{"formula": "reaction AlCpI2* → AlCpI* + I* on Al-terminated Ni2Al3(10-11)", "xc": "optB88-vdW//rev-vdW-DF2", "remark": "the same calculation in rev-vdW-DF2 missed its lab check", "energy of the transition state relative to the gas-phase reactant [eV]": -2.81}
{"formula": "step SiI₃OCH(CH₃)₂* → CH₃CH(CH₃)O* + SiI₃* on the (131) surface of C54-TiSi₂ (a < b < c) with Si/Ti termination", "xc": "optB88-vdW//rev-vdW-DF2", "remark": "the same calculation in rev-vdW-DF2 missed its lab check; it probably has a faster way to split", "energy of the transition state relative to the gas-phase reactant [eV]": -2.48}